{"compound": "strontium scandium phosphide (SrScP)", "space_group": "P4/nmm", "system": "(100) surface, slab thickness = 22.9 Å", "method": "r2SCAN", "mean density of states in a window of roughly ±0.2 eV centred on EF [states/eV per atom]": 0.753}
{"compound": "Sc2Zr2N3", "space_group": "C2/m", "system": "(001) surface, 10.9 Å film", "method": "SOGGA", "mean density of states in a window of roughly ±0.2 eV centred on EF [states/eV per atom]": 0.587}
{"compound": "BaAsF", "space_group": "C2/m", "system": "(010) surface, slab thickness = 8.9 Å", "method": "PBEsol", "remark": "doubtful: the cell may not be fully relaxed", "mean density of states in a window of roughly ±0.2 eV centred on EF [states/eV per atom]": 0.211}
{"compound": "iridium boride (IrB)", "space_group": "Cmcm", "system": "(100) surface, slab thickness = 4.0 Å", "method": "TASK", "mean density of states in a window of roughly ±0.2 eV centred on EF [states/eV per atom]": 0.484}
{"compound": "Rh4Pt5Zn intermetallic", "space_group": "P4/mmm", "system": "(101) surface, slab thickness = 5.4 Å", "method": "PBEsol", "mean density of states in a window of roughly ±0.2 eV centred on EF [states/eV per atom]": 1.659}
{"compound": "Sc2NiAl4Si2", "space_group": "I4/mmm", "method": "r2SCAN", "mean density of states in a window of roughly ±0.2 eV centred on EF [states/eV per atom]": 0.342}
{"compound": "Ta6Mo intermetallic", "space_group": "R-3", "system": "(10-11) surface, slab thickness = 8.2 Å", "method": "r2SCAN", "mean density of states in a window of roughly ±0.2 eV centred on EF [states/eV per atom]": 1.073}
{"compound": "Pt5Al", "space_group": "P4/mmm", "system": "(110) surface, 9.8 Å film", "method": "r2SCAN+rVV10+SOC", "mean density of states in a window of roughly ±0.2 eV centred on EF [states/eV per atom]": 0.991}